First-principles data

W3MoSe8 (P-6m2), -2% biaxial strain in the (0001) plane by MACE-MPA-0+D3(BJ) (machine-learned potential) -> strain energy 11.69 meV/atom, average in-plane stress (tensile positive) -4.740 GPa
platinum ditelluride, sheet, biaxially strained in plane by +2% by PBEsol (remark: doubtful) -> strain energy 9.685 meV/atom